First-principles data

ScRuCo2C (P4/mmm), +2% biaxial strain in the (001) plane, other dimensions held
functional: HSE
DOS within ~0.2 eV of E$_{F}$: 0.288 states/eV per atom
electron spin polarization in an energy window around E$_{F}$: 32.09 %
largest atomic spin magnetic moment: 1.815 μB

vanadium aluminium carbide (R3m, #160)
functional: rVV10
DOS within ~0.2 eV of E$_{F}$: 0.563 states/eV per atom
mean magnitude of the group velocity on the Fermi surface: 3.083 10⁵ m/s
energy per atom referenced to the P63/mmc structure: 14.09 meV atom⁻¹

CoRuV$_{6}$ (Pm$\bar{3}$, #200)
functional: optPBE-vdW
DOS within ~0.2 eV of E$_{F}$: 0.908 states/eV per atom

Ta$_{4}$Ti$_{3}$W$_{2}$ (P$\bar{3}$m1, #164), on the lattice of Ta4W2Mo3
functional: HSE03
DOS within ~0.2 eV of E$_{F}$: 1.219 states/eV per atom

PdTiZr (P4/nmm, #129), -0.8% biaxial strain in the (001) plane
functional: rSCAN
DOS within ~0.2 eV of E$_{F}$: 0.857 states/eV per atom

TaCu3 (P-6m2)
functional: HSE
DOS within ~0.2 eV of E$_{F}$: 0.434 states/eV per atom
mean magnitude of the group velocity on the Fermi surface: 6.403 10⁵ m/s

InYZr (P6$_{3}$/mmc, #194), on the lattice of ScZrIn
functional: WC
DOS within ~0.2 eV of E$_{F}$: 1.326 states/eV per atom

Ag$_{2}$InTa (P4mm, #99)
functional: SCAN
DOS within ~0.2 eV of E$_{F}$: 0.378 states/eV per atom
mean magnitude of the group velocity on the Fermi surface: 5.643 10⁵ m/s

AuBr$_{3}$FKRb (Pm, #6)
functional: DFT-LDA
DOS within ~0.2 eV of E$_{F}$: 0.418 states/eV per atom

ditungsten nitride (P6$_{3}$/mmc, #194), -0.8% biaxial strain in the (0001) plane
functional: HSE
DOS within ~0.2 eV of E$_{F}$: 0.388 states/eV per atom
strain energy per atom: 3.917 meV atom⁻¹
mean in-plane normal stress in the tension-positive convention: -6.804 GPa

CdInNiRh (F$\bar{4}$3m, #216)
functional: MS-B86bl
DOS within ~0.2 eV of E$_{F}$: 0.616 states/eV per atom
mean magnitude of the group velocity on the Fermi surface: 4.419 10⁵ m/s

AsSr$_{4}$ (Pm$\bar{3}$m, #221), on the lattice of Ba4As
functional: LAK
remark: doubtful: the average over energy may be far from the value at the Fermi level itself, and can even change the other way
DOS within ~0.2 eV of E$_{F}$: 1.272 states/eV per atom

InLa$_{2}$Si$_{2}$ (Immm, #71)
functional: r2SCAN+D3(BJ)
DOS within ~0.2 eV of E$_{F}$: 0.568 states/eV per atom

B$_{4}$NiW$_{3}$ (Cm, #8), +3.6% shear strain between [100] and [010]
functional: HISS
DOS within ~0.2 eV of E$_{F}$: 0.217 states/eV per atom
strain energy per atom: 9.350 meV atom⁻¹
σ$_{shear}$: 8.460 GPa

Ag$_{2}$SrZn$_{2}$ (I4/mmm, #139)
functional: MS-PBEl
DOS within ~0.2 eV of E$_{F}$: 0.445 states/eV per atom

Se$_{2}$SnTe$_{2}$Ti (P3m1, #156)
functional: rVV10
DOS within ~0.2 eV of E$_{F}$: 0.453 states/eV per atom
VRH shear modulus G: 10.45 GPa
VRH-averaged elastic modulus E: 28.23 GPa
elastic constant C$_{11}$: 70.05 GPa
elastic constant C$_{12}$: 29.19 GPa
elastic constant C$_{13}$: 18.33 GPa

CaIrN (P4$_{2}$/mmc, #131)
functional: GGA-PBEsol
DOS within ~0.2 eV of E$_{F}$: 0.390 states/eV per atom

AlPdTa (I4mm, #107)
functional: r²SCAN
DOS within ~0.2 eV of E$_{F}$: 0.326 states/eV per atom
mean magnitude of the group velocity on the Fermi surface: 5.060 10⁵ m/s
intraband plasma frequency ω$_{p}$ (isotropic average): 4.150 eV
ab-plane unscreened plasma frequency: 4.340 eV
ħω_p,c: 3.743 eV
⟨ρλ⟩ (orientational average): 16.22 10⁻¹⁶ Ω m²

AlGaNbTi (Pmmm, #47)
functional: r²SCAN
DOS within ~0.2 eV of E$_{F}$: 0.518 states/eV per atom
mean magnitude of the group velocity on the Fermi surface: 5.117 10⁵ m/s

HfNi4Au (F-43m)
functional: r2SCAN+rVV10
DOS within ~0.2 eV of E$_{F}$: 0.589 states/eV per atom

AuCa$_{4}$Cu (I422, #97), -1% biaxial strain in the (001) plane
functional: DFT-LDA
DOS within ~0.2 eV of E$_{F}$: 0.747 states/eV per atom

Ca$_{3}$NaZn$_{2}$ (P4mm, #99)
functional: r²SCAN
DOS within ~0.2 eV of E$_{F}$: 0.655 states/eV per atom

BaInSr (F$\bar{4}$3m, #216)
functional: GGA-PBEsol
DOS within ~0.2 eV of E$_{F}$: 1.255 states/eV per atom
mean magnitude of the group velocity on the Fermi surface: 2.330 10⁵ m/s
VRH shear modulus G: 9.46 GPa
VRH-averaged elastic modulus E: 24.42 GPa
elastic constant C$_{11}$: 37.60 GPa
elastic constant C$_{12}$: 10.39 GPa

Ni5Al4Si (P4/mmm)
functional: optB88-vdW
DOS within ~0.2 eV of E$_{F}$: 0.386 states/eV per atom